DFT results

* GeHgSe₂, 2D sheet: r2SCAN+rVV10 (remark: doubtful) electron affinity χ 5.6 eV
* BiSb₃Se₂Te₄, 2D sheet, -0.8% in-plane uniaxial strain perpendicular to the shortest lattice vector: DFT-PBE electron affinity χ 4.2 eV
* ordered MoSe₀.₅S₁.₅, 2D sheet, uniaxial strain of -0.8% parallel to the shortest primitive vector: DFT-PBEsol electron affinity χ 4.0 eV
* BiSSbTe₂, 2D sheet: PBE+SOC (remark: doubtful) electron affinity χ 5.3 eV
* SnPtS4, sheet, +2% biaxial strain in its plane: rSCAN electron affinity χ 5.1 eV
* BiGeSbTe₄, 2D sheet, -1% in-plane uniaxial strain perpendicular to the shortest lattice vector: hybrid DFT (HSE06) (remark: doubtful) electron affinity χ 4.9 eV
* AsSSbTe₂, 2D sheet, under an in-plane biaxial strain of +3%: LAK (remark: doubtful) electron affinity χ 5.4 eV
* HfTiS4, sheet, +2% biaxial strain in its plane: DFT-PBE electron affinity χ 5.6 eV
* MoSSe, sheet: revPBE electron affinity χ 4.0 eV
* SbScSeTe2, sheet: DFT (LDA) (remark: doubtful) electron affinity χ 3.6 eV
* S₆Sn₂Zr, 2D sheet: DFT-PBE electron affinity χ 5.9 eV
* MoS₆W₂, 2D sheet, uniaxial strain of +4.8% parallel to the shortest primitive vector: DFT-PBE electron affinity χ 4.2 eV
* BiInSe₂Te, 2D sheet: PBE0@PBE (remark: doubtful) electron affinity χ 4.3 eV
* MgO₃Sn₂, 2D sheet: PBE+D3(BJ) electron affinity χ 2.5 eV
* PtS₃SeSn, 2D sheet, uniaxial strain of +3% parallel to the shortest primitive vector: DFT-PBE (remark: doubtful) electron affinity χ 5.0 eV
* Pb2SSe, sheet, +4% uniaxial strain along a shortest lattice vector: HSEsol (remark: doubtful) electron affinity χ 3.3 eV